crystal, symmetry, functional, energy width ΔE of the hyperbolic window [eV], average interband ε₂ between 800 and 2500 nm
La₂Ag₃Ga, Pmm2, r2SCAN, 0.00, 40
Pt5AgZn6, Cmmm, r2SCAN, 0.00, 20
B33 HfPt, Cmcm, r2SCAN, 0.00, 39
Mg₃Rh₂, P4/mbm, r2SCAN, 0.00, 33
Y₂Sc₃, R3̄m, r2SCAN, 0.00, 29
Sr5Ir2Zn5, C2/m, r2SCAN, 0.00, 32
Ca₂Pd₃ZnAl₄, P4̄m2, r2SCAN, 0.00, 44
K₈PbTe₆, I4̄2m, r2SCAN+rVV10, 1.34, 0.49
Ba₂NiIr₃Sn₄, P4̄m2, r2SCAN, 0.00, 35
Ca2Zn3Ga2, C2/m, r2SCAN, 0.00, 36
TiPd₅Au₆, Cmmm, r2SCAN, 0.00, 54
Y₃Pd₃Cu₂, Cmcm, r2SCAN, 0.00, 38
Mg₆RhAg₅, Immm, r2SCAN, 0.00, 34
Ta5Al, Cmmm, r2SCAN, 0.00, 46
YHf2Ga2, P4/mbm, r2SCAN, 0.00, 32
Zr₂Co₅B₄, Fmmm, r2SCAN, 0.00, 34
Y₃Mg₃RhCuGa, P6̄, r2SCAN, 0.00, 41
La₈Zn₂Al, C2/m, r2SCAN, 0.00, 56
Sr₂BiS₄, Pbam, r2SCAN+rVV10, 0.00, 5.0
Sr₂Ir₃PdSb₄, P4̄m2, r2SCAN, 0.00, 34
alpha-ThC2, C2/c, r2SCAN, 0.19, 12
Ba₆Pd₂Ag, P3̄1m, r2SCAN, 0.00, 23
Ca₆IrAg₅, Cmmm, r2SCAN, 0.00, 21
SrGaGe, P6̄m2, r2SCAN, 0.10, 11
Ca₈PdAg₂, C2/m, r2SCAN, 0.00, 27
SrCd₂, Imma, r2SCAN, 0.00, 34
BaRuIrP2, I-4m2, r2SCAN, 0.00, 7.4
AuGaSn, P1̄, r2SCAN, 0.00, 47
Ag₅ZnAl₂, Pbam, r2SCAN, 0.00, 21
Y₃Ni₂Cu₉, Immm, r2SCAN, 0.00, 44
La₂MgIn₈, P4/mmm, r2SCAN, 0.00, 52
TlInBi, P6̄m2, r2SCAN+rVV10, 0.00, 61